DFT results

CdZn3S3Te (space group P3m1) (+0.75% uniaxial strain along [1-100]) was studied in HSE06, where its cell length a equals 4.064 angstrom, its unit-cell edge length c equals 13.26 angstrom, its volumetric mass density equals 4.684 g/cm³, its mean nearest-neighbour distance equals 2.417 angstrom, its minimum first-shell coordination distance d_min of S equals 2.332 angstrom and its distance from sulfur to the furthest atom in its first coordination sphere equals 2.548 angstrom. Ca2PtP (space group Amm2) was studied in PET-OMat-S (machine-learned potential), where its arithmetic mean of the Voigt and Reuss shear moduli equals 26.12 GPa, its Young's modulus (Voigt–Reuss–Hill average) equals 68.16 GPa, its VRH Poisson's ratio equals 0.305, its aggregate compressional wave velocity VP equals 4.129 km s⁻¹, its transverse sound velocity vt of the polycrystalline aggregate equals 2.188 km s⁻¹ and its Debye temperature derived from elastic moduli equals 254.9 K. HfTaNb2C4 (space group Cmmm, No. 65) was studied in r²SCAN+SOC, where its ΔHf equals -0.83 eV atom⁻¹. RuCu (space group Amm2, No. 38) was studied in PBEsol+DMFT, where its computed energy band gap equals 0.00 eV. ordered ZnGa0.5Al1.5O4 (space group R-3m, No. 166) was studied in r2SCAN, where its computed smallest valence-to-conduction band gap at the same k-point equals 4.337 eV. VRuPt2 (space group P4/mmm, No. 123) was studied in r2SCAN (remark: doubtful), where its lowest zone-centre optic mode frequency (negative when imaginary) equals 103.1 cm⁻¹. Within SevenNet-0 (machine-learned potential), MgGa2 (space group R-3m) is found to have a compression modulus of 45 GPa. When SnSe2 (P-3m1) is measured, the formation enthalpy is -124.7 kJ/mol (298 K). CdI2-type tin diselenide was studied in LDA, where its ΔHf equals -0.32 eV atom⁻¹. Within r2SCAN, CaIn2Sn2 (space group P-3m1) is found to have a ρab (phonon-limited, 300 K) of 46.36 micro-ohm cm, a ρph(300 K) along c of 111.0 micro-ohm cm, a λep of 0.379 and an electronic mean free path at room temperature of 8.443 nm. ordered Mg0.875Cd0.125O (space group R-3m, No. 166) was studied in r2SCAN, where its ΔHf equals -2.79 eV atom⁻¹. Within r2SCAN, VPd3Cu2 (space group P4/mmm) is found to have a volume per atom of 13.5 Å³ per atom. Within r2SCAN, Sc2HfN3 (space group P-3m1, No. 164) is found to have a lowest zone-centre optic mode frequency (negative when imaginary) of 139.3 cm⁻¹.